Computed values

bare Al(111), gain peak (mostly the C-O stretch of CO bonded to Al) in the infrared difference spectrum (after less before, reacting groups only, field normal to the surface, 20 cm-1 line width) of the step Ru(dmbd)(CO)3 → Ru(dmbd)(CO)2* + CO* (dmbd = 2,3-dimethylbutadiene), 1.1 nm² cell by r2SCAN+rVV10 (remark: such values missed their lab check in r2SCAN+rVV10; the product may have lower forms) → ν̃_harm 1981 cm^-1
MgZn3Se4 (space group P-43m, no. 215), point defect K_i, atomically ordered alloy by r2SCAN (remark: this charge state isn't settled) → net atomic charge of K from Bader analysis, defect charge state -1 0.74 e
La2Hf2O7 in the amorphous state, reaction La-O + NH3 → La-NH2 + H-O of one molecule with one La-O bond, at a representative 2.55 Å La–O bond, with the attacked La coordinated by 8 O, and the leaving O by 1 Hf and 3 La at 101°, 111° and 115° to that bond by r2SCAN+rVV10 (remark: a learned potential made the glass) → calculated zone-centre energy gap of the cell prior to the molecule's arrival 4.20 eV, calculated Eg(Γ) of the cell in the reactant complex 3.98 eV
hydroxylated monoclinic HfO2(001), with 7.6 bridging OH per nm², surface Hf atom (bonded to 6 O, and to Cl of the adsorbate; 1.1 Å below the adsorbate-free surface's top heavy atom) beside the adsorbed product of the step O-H* + AlMe2Cl → O-AlMeCl* + CH4, coverage 0.95 per nm² by r2SCAN+rVV10 (remark: the product may have lower forms) → shortest Hf–O bond 1.99 angstrom, longest Hf–O bond length 2.33 angstrom, Hf–Cl bond length to the adsorbate 2.68 angstrom
bare hexagonal La2O3(0001), S atom (in C2H5S; bonded to C, and to 3 La of the surface) of reacted EtSH (split into C2H5S (on La) and H (on O)), coverage 0.83 per nm² by r2SCAN+rVV10 (remark: other products may be lower) → bond distance R(S–C) 1.83 angstrom, minimum adsorbate–substrate bond length d(S–La) 3.09 angstrom, max. S-La bond length (adsorbate-substrate) 3.15 angstrom, vertical offset Δz from the highest non-H atom of the pre-adsorption surface 1.5 angstrom
(100) face of bare copper, ordered monolayer of the carboxylic acid C12H22O2 (R-COOH → RCOO* + ½ H2, R = undec-10-enyl) by rev-vdW-DF2 (remark: this kind of calculation missed its lab check) → packing density with the lowest energy per molecule among 3.94, 4.51 and 5.26 5.26 molecules/nm²
the reaction Rh(MeCp)(chd)* → Rh(MeCp)* + chd* on Rh(100), chd: 1,3-cyclohexadiene by harmonic transition-state theory on optB88-vdW//rev-vdW-DF2 (remark: the same calculation in rev-vdW-DF2 missed its lab check on barriers; the path may rise further; only an estimate, as no saddle converged) → common logarithm of the reaction probability per molecule striking the surface from the gas at 300 °C 0.0
bare siloxane-reconstructed α-quartz SiO2(0001), etch step (*O)2SiF2 + HF(g) + NH3(g) → (*O)SiF3 + *OH + NH3(g) (HF breaking the Si-O back bond, with NH3 as the proton's relay; once the site has reacted with 2 HF), simulation cell of 1.44 nm² by HSE06-D3(BJ)//r2SCAN+rVV10 (remark: one edge is a state of the slab's back; the saddle covers only a later part of the step) → calculated transition-state bandgap of the thin slab with surface states 7.23 eV
a shorted capacitor of polar (Pca21) HfO2 (001) between Pd(111) electrodes, 8 cation planes thick, fcc Pd strained to fit the film, abrupt single-domain model, polarization counted from cubic fluorite by self-consistent HSE06 on r2SCAN+rVV10 geometries (remark: not checked against measurements; the electrode is strained by up to 5.3%; an electrode reconstructed; a hybrid is unreliable in the metal) → out-of-plane electric field in the film (negative when opposite to the polarization) 4.4 MV/cm
α-aluminium oxide, Hf_Al–H_i, charge +1, spin 1/2, about C1 symmetry, nucleus: Hf with 1 H at 1.92 Å and 6 O at 1.99 to 2.11 Å, part of the defect, 1.92 Å from the atom with the most spin by PBEsol on HSE06 geometries (remark: this charge is never the stable one) → net spin within the atom's Voronoi cell 0.086 electrons
reactant complex of the gas-phase abstraction Pt(CH3)2(cod) + F → Pt(CH2)(CH3)(cod) + HF, doublet; cod: 1,5-cyclooctadiene by PW6B95-D3(BJ)//ωB97X-D3(BJ) (remark: not checked against measurements) → enthalpy change from the free reactants at 298 K -193.1 kJ/mol
amorphous In-Zn oxide (In:Zn = 2:1), In atom (with a share of the trapped electrons; neighbours O at 2.12, 2.19, 2.19, 2.32 and 2.34 Å; nearest metal In at 2.87 Å; 2.07 Å from the defect) at an O vacancy holding one H (charge -1; as H on metal; the missing O was bonded to 3 In; nearest metals In at 1.8 Å, In at 2.1 Å, In at 2.7 Å, In at 3.5 Å and In at 3.6 Å) by r2SCAN ΔSCF (remark: not checked against measurements; a learned potential made the glass; it may ionize in a larger cell; metals trap two of the electrons, and in HSE06 such forms are almost never as stable as charge +1; without the cell's charged background, about 0.2 eV higher per unit of positive charge) → In 3d XPS binding energy shift vs. the mean over In atoms in the defect-free film -0.70 eV
gamma-indium monoselenide, point defect Sn_Se, Wyckoff 3a site, 3-fold coordinated by In, mean neighbour distance 2.65 Å by r2SCAN+rVV10 with HSE06 band edges (remark: a further charge may be stable) → highest thermodynamically stable charge state 2 e
gas-phase reaction Hf(N(CH3)2)3Cp + Si(NH2)4 → Hf(N(CH3)2)2(NH2)Cp + Si(NH2)3(N(CH3)2), second reactant: a molecular model of an amino group; surface modeled: silicon nitride by r2SCAN-D4//ωB97X-D3(BJ) (remark: not checked against measurements; DFT didn't confirm the whole path) → enthalpy change at 298 K from the separated reactants to the singlet activated complex of step 1 of 2 0.9 kJ/mol
reaction ZrCp2Cl2* → ZrCp2Cl* + Cl* on Si-terminated ZrSi2(021) (axes c < a < b) by rev-vdW-DF2 (remark: this method puts whole depositions too far uphill) → reaction energy E_rxn, non-interacting separate adsorbates -0.37 eV
tantalum hemicarbide (Ta2C) (space group P-3m1, no. 164), vacancy-mediated tin diffusion, Ta-site substitutional–vacancy pair, vacancy also on the Ta site by PBEsol on r2SCAN geometries (remark: the same calculation in r2SCAN missed its lab check) → activation energy of diffusion at a fixed vacancy concentration 3.06 eV
amorphous In-Ga-Zn-O (In:Ga:Zn = 5:1:3), In atom (neighbours O at 2.06, 2.13, 2.16 and 2.20 Å; H at 1.85 Å; nearest metal Zn at 3.10 Å; 1.85 Å from the defect) at an O vacancy holding one H (charge -1; as H on metal; the missing O was bonded to 4 In; nearest metals In at 1.8 Å, In at 1.9 Å, In at 2.1 Å, In at 2.8 Å and Ga at 3.7 Å) by r2SCAN ΔSCF (remark: not checked against measurements; a learned potential made the glass; it may ionize in a larger cell; metals trap two of the electrons, and in HSE06 such forms are almost never as stable as charge +1; without the cell's charged background, about 0.2 eV higher per unit of positive charge) → In 3d XPS binding energy shift vs. the mean over In atoms in the defect-free film -0.05 eV
the gas-phase dissociative electron attachment e⁻ + Ti(NMe2)3(O2CH) → Ti(NMe2)2(O2CH) + NMe2⁻ by PBE0-D3(BJ)//ωB97X-D3(BJ) (remark: not checked against measurements) → thermochemical threshold at 0 K 2.39 eV
the gas-phase oxidative addition NiCl2 + CH3CH2I → Ni(C2H5)Cl2I by ωB97M-V//ωB97X-D3(BJ) → Eckart tunneling correction factor for the highest transition state at 100 °C 1, Eckart tunneling correction factor for the highest transition state at 200 °C 1, Eckart tunneling correction factor for the highest transition state at 300 °C 1, Eckart tunneling correction factor for the highest transition state at 400 °C 1
the reaction Ir(CH2CHCHCH2)(Cp)* → Ir(cyclo[CCHCHCHCH])(CH2CHCHCH2)* + H* on Ir(111) precovered with 1.9 (Cp) per nm², 1.61 nm² cell by harmonic transition-state theory on rev-vdW-DF2 (remark: this method missed its lab check on clean surfaces' barriers; the layer has a lower arrangement that the search missed; any barrier to entering the layer is left out; may be too fast, as any rise to the separated fragments isn't counted) → log10(reaction probability per collision from the gas) at 300 °C, site blocking by the layer ignored 0.0
amorphous InGaZnO4 (cooled at 270 K/ps), Zn atom (bonded to 4 O; 3.75 Å from the defect) at interstitial H (charge -1; as a hydroxyl; nearest metals Zn at 2.3 Å, Zn at 2.4 Å, In at 3.0 Å, Ga at 3.0 Å and In at 3.0 Å) by r2SCAN (remark: such values missed their lab check; a learned potential made the glass; metals trap two of the electrons, and in HSE06 such forms are almost never as stable as charge +1) → C_Q(⁶⁷Zn) -34.0 MHz, ηQ 0.34
interstitial H in amorphous In-Sb oxide (In:Sb = 5:1), Fermi level at the conduction band minimum, against ½H2 by HISS (remark: a learned potential made the glass; not checked against measurements) → σ of the defect formation energy E^f over all sampled sites for q = +1 0.28 eV, width (standard deviation) of the distribution of formation energies over sites for charge -1 (hydride centers only at -1) 0.25 eV
zinc-blende InP (space group F-43m), interstitial P, charge 0, Cs symmetry, local vibrational mode: the highest of 3 found about its light atoms, mainly a stretch of P-P by r2SCAN → ν_harm 527 cm^-1, ω_harm (64-site cell, 1 k-point) 519 cm^-1
bare (001) facet of the β polymorph of Mo2N, ordered monolayer of the carboxylic acid C19H38O2 (R-COOH → RCOO* + ½ H2, R = octadecyl), 1-molecule cell, 5.54 molecules/nm² by rev-vdW-DF2 (remark: this kind of calculation missed its lab check; r2SCAN+rVV10's magnetism here may be an artefact) → ML thickness (top atom of uncoated substrate to top atom of film, leaving out H) 23.8 angstrom